Computed values

GLLB-SC gives GaF3 in R-3c (on the r2SCAN structure) a theoretical direct band gap of 9.20 eV. In experiments on it, the band gap is 9.8 eV.